First-principles data

We ran TASK on an O vacancy near the interface of nitrided SiO2 on Si(001) (0.9 Å into the Si from interface 1, at a site bonded to 2 Si) (remark: one site in one model; one charge is only metastable; the same calculation in HSE06 missed its lab check) and found that its energy of the 0/-1 charge transition level above the valence-band maximum of silicon is 2.96 eV, its energy of the 0/-2 charge transition level above the valence-band maximum of silicon is 2.18 eV and its energy of the -1/-2 charge transition level above the valence-band maximum of silicon is 1.41 eV.